Formula  Space group  System  Functional  Remark  Result
Fe3Co2Pt  P4/mmm, no. 123  ε_biax = -1.5% in the (001) plane  MACE-MPA-0 (machine-learned potential)  -  volume 12.5 Å³ per atom
In2SeS  -  sheet  PBEsol+D3  doubtful  hole mass (harmonic mean over directions) 3.810 m_e
rhombohedral elemental antimony  R-3m, no. 166  ε_biax = +1.2% in the (0001) plane  DFT-PBEsol  doubtful: the k-mesh, or the interpolation on it, may be too coarse  density of states within about 0.2 eV of the Fermi level 0.081 states/eV per atom
Hf3ZrS8  C2/m  -  HSE06@PBE  -  calculated band gap 1.68 eV
Cd2ZnTe3  Cmc2_1, no. 36  ε_biax = +1% in the (010) plane  DFT-PBE  -  electron effective mass 0.06 electron masses
YAl7N8  P4/mmm, no. 123  -  PET-OMat-S (machine-learned potential)  -  formation energy -1.15 eV per atom
SnZnO2  P4mm, no. 99  -  SevenNet-l3i5+D3(BJ) (machine-learned potential)  -  volume 16.4 Å³ per atom
ordered Hf0.5Zr0.5SnO4  Pm, no. 6  -  DFT-PBEsol  -  density 4.701 g/cm³; mean distance to the nearest neighbour 1.982 Å; lattice constant a 5.981 Å; lattice constant b 3.939 Å; lattice constant c 9.524 Å; β of the conventional cell 90.00 °
RuPdGe  P4/nmm  -  DFT-PBE  -  density of states within about 0.2 eV of the Fermi level 1.238 states/eV per atom; spin polarisation near the Fermi level -0.02 %
Ba2Hf2P3Br3  P-6m2, no. 187  -  DFT-PBEsol  -  volume 26.4 Å³ per atom
Ir2CoAl  P3m1  -  PET-OMat-S (machine-learned potential)  -  shear modulus (Hill average) 128.2 GPa; Young's modulus (Hill average) 322.8 GPa; elastic constant C11 416.8 GPa; elastic constant C12 146.6 GPa; elastic constant C13 106.7 GPa; elastic constant C33 458.0 GPa
ordered LaGa0.5Al0.5S3  P4/mmm, no. 123  -  DFT-PBEsol  doubtful  density of states within about 0.2 eV of the Fermi level 0.160 states/eV per atom